Calculations on the α-Al2O3(0001)-supported In_5 cluster (bare support) (lowest heaped or upright form) with r²SCAN+rVV10 yield a shortest In-In distance within the cluster of 2.97 Å, a shortest distance to a surface O atom of 2.28 Å, a net Bader charge on the cluster of 1.05 e, a net Hirshfeld spin moment on the cluster of 0.6 μB and an adhesion energy against the free cluster frozen in this shape (positive if bound) of 4.22 eV.